Calculated properties

| compound | system | theory | Ti-Cl distance at the transition state (a bond that the reaction breaks) [Å] | lower bound on the transition state's imaginary frequency [cm-1] |
|---|---|---|---|---|
| pristine TiN(100) surface | reaction TiCl3* → TiCl2* + Cl* (further dissociation; following TiCl4 → TiCl3* + Cl*; the grafted Ti is bonded to one N of the surface), 1.16 nm² cell | r²SCAN+rVV10 | 3.60 | 80 |